Computed values

| formula | symmetry | case | functional | remark | result |
|---|---|---|---|---|---|
| Ti₂HfNb₂C₅ | No. 160 | neutral niobium-on-titanium antisite defect (Nb_Ti) (site 2 of 2), 40-atom supercell | PBEsol | - | DOS near EF (about ±0.4 eV) 0.286 states/eV per atom |
| Cs2RbNbOF5 | I4mm | In substituting for Nb, 1 in 4 | r2SCAN | doubtful: a missing or small moment may come from starting with too little spin, or none | DOS near EF (about ±0.4 eV) 0.211 states/eV per atom |
| Sr2PdSn3 | Fmmm | Li substituting for Pd, 1 in 4 | rSCAN | - | DOS near EF (about ±0.4 eV) 0.401 states/eV per atom |
| Ca₆ZnAl | No. 12 | neutral zinc self-interstitial (Znᵢ), 32-atom supercell | r2SCAN | - | DOS near EF (about ±0.4 eV) 0.762 states/eV per atom |
| Mg₁₄GaSn | No. 123 | - | LDA | - | DOS near EF (about ±0.4 eV) 0.411 states/eV per atom |
| Zn₂SnAs₃ | No. 9 | neutral zinc-site vacancy (V_Zn) (site 1 of 2), 36-atom supercell | SOGGA11 | - | DOS near EF (about ±0.4 eV) 0.246 states/eV per atom |
| Zr3Pd3NiAs4 | Pm | - | HSE06 | - | DOS near EF (about ±0.4 eV) 0.165 states/eV per atom |
| Sc₃Ti₅N₈ | No. 166 | oxygen-for-nitrogen substitution (O_N) (next to 3 Sc and 3 Ti), with 6.25% oxygen | PBEsol | - | DOS near EF (about ±0.4 eV) 0.362 states/eV per atom |
| La₂RuZn₄ | No. 129 | - | PBEsol | - | DOS near EF (about ±0.4 eV) 0.426 states/eV per atom |
| Ti₄Tl₃InSn₄ | No. 8 | - | r2SCAN | - | DOS near EF (about ±0.4 eV) 0.540 states/eV per atom |
| Y₂Ta₂C₃ | No. 2 | neutral yttrium-on-tantalum antisite defect (Y_Ta), 35-atom supercell | PBEsol | - | DOS near EF (about ±0.4 eV) 0.439 states/eV per atom |
| Rb₂Al₃ | No. 139 | - | PBEsol+D3(BJ) | - | DOS near EF (about ±0.4 eV) 0.175 states/eV per atom |
| D0c Pt₃Al | - | lithium-for-aluminum substitution (Li_Al), with 12.5% lithium | r2SCAN | - | DOS near EF (about ±0.4 eV) 0.601 states/eV per atom |
| CaCo₆As₄ | No. 187 | - | LDA | - | DOS near EF (about ±0.4 eV) 0.719 states/eV per atom |
| Ag₂In₃Bi | No. 42 | - | r2SCAN+rVV10 | - | DOS near EF (about ±0.4 eV) 0.388 states/eV per atom |
| A15 W | - | cobalt at a substitutional site (Co_W) (14-fold site), 1/32 substitution | PBEsol | - | DOS near EF (about ±0.4 eV) 0.513 states/eV per atom; spin polarisation of the electronic states near the Fermi level -3.81 %; M_tot per cell 1.504 μ_B; maximum site-projected spin moment 1.082 μ_B |
| ScMnFe4 | F-43m | - | HSE12s | - | DOS near EF (about ±0.4 eV) 0.543 states/eV per atom; spin polarisation of the electronic states near the Fermi level -31.16 %; maximum site-projected spin moment 4.428 μ_B |
| Co₄Pd₃Pt₃Ni₂ | No. 1 | - | HSE06 | - | DOS near EF (about ±0.4 eV) 0.300 states/eV per atom; spin polarisation of the electronic states near the Fermi level -19.93 %; maximum site-projected spin moment 2.318 μ_B |
| Al₅N₄As | No. 8 | carbon-for-nitrogen substitution (C_N) (site 1 of 2), 1/12 substitution | HISS | - | DOS near EF (about ±0.4 eV) 0.025 states/eV per atom |
| CaCoNiGe₂ | No. 119 | - | r2SCAN | - | DOS near EF (about ±0.4 eV) 0.486 states/eV per atom; spin polarisation of the electronic states near the Fermi level 6.45 %; maximum site-projected spin moment 1.083 μ_B |
| YPd₆Al | No. 123 | neutral yttrium-site vacancy (V_Y), 32-atom supercell | PBEsol | - | DOS near EF (about ±0.4 eV) 0.792 states/eV per atom |
| ordered Zr₀.₇₅Ti₀.₂₅As | No. 156 | - | SG4 | - | DOS near EF (about ±0.4 eV) 0.376 states/eV per atom |
| ordered Ba₀.₈₇₅Ca₀.₁₂₅ | No. 225 | - | MS-PBEl | - | DOS near EF (about ±0.4 eV) 1.695 states/eV per atom |
| Pd₃Au₇ | No. 12 | - | PBEsol | - | DOS near EF (about ±0.4 eV) 0.421 states/eV per atom |
| Rh₄CoAl₅ | No. 123 | gold-for-cobalt substitution (Au_Co), 1/4 substitution | r2SCAN | - | DOS near EF (about ±0.4 eV) 0.243 states/eV per atom; spin polarisation of the electronic states near the Fermi level 19.32 %; M_tot per cell 3.918 μ_B; maximum site-projected spin moment 1.306 μ_B |
| MoPt | No. 51 | - | r2SCAN | - | DOS near EF (about ±0.4 eV) 0.622 states/eV per atom |
| Ta11MoMn4Ga8C8 | P3m1 | - | PBEsol | - | DOS near EF (about ±0.4 eV) 0.477 states/eV per atom; spin polarisation of the electronic states near the Fermi level -3.82 %; maximum site-projected spin moment 1.124 μ_B |
| PtSSe | No. 8 | - | rVV10 | - | DOS near EF (about ±0.4 eV) 0.219 states/eV per atom |
| Co2NiCuAl4 | Amm2 | neutral Al vacancy (site 1 of 2), 32-atom cell | HSEsol | - | DOS near EF (about ±0.4 eV) 0.316 states/eV per atom |
| Ta₃GaC | No. 63 | - | r2SCAN+SOC | - | DOS near EF (about ±0.4 eV) 0.327 states/eV per atom |
| HfTiInN | No. 164 | - | HSE06 | - | DOS near EF (about ±0.4 eV) 0.330 states/eV per atom |
| Ti7Cu3Al4 | P4mm | Sn substituting for Al (site 2 of 4), 25% Sn | r2SCAN-L | - | DOS near EF (about ±0.4 eV) 1.003 states/eV per atom |